compound & system & method & remark & core-level Hf 4f7/2 binding energy (from the vacuum level of the adsorbate-free surface, calibrated to one measured line) [eV] \\
\hline
bare (1̄11) surface of monoclinic HfO₂ & Hf atom (in C4H12HfN2; bonded to 2 N, and to 3 O of the surface) of the adsorbed product of the step Hf(NMe2)3* → Hf(NMe2)2* + NMe2* (earlier: Hf(NMe2)4 dissociates at its bond to NMe2), coverage = 0.76/nm2 & HSE06 ΔSCF on r2SCAN+rVV10 geometries & its lab check passed, but had no case like this; its calibration, in a metal, may not carry over; the product may have lower forms; less sure for a transition metal in a compound & 20.80 \\